| Crystal | Symmetry | Case | Functional | RPA-corrected E_f(V_O) [eV] |
|---|---|---|---|---|
| Pb2Mg(BO3)2 | C2/m, No. 12 | neutral oxygen vacancy (V(O)) | r2SCAN with the RPA's correction | 5.61 |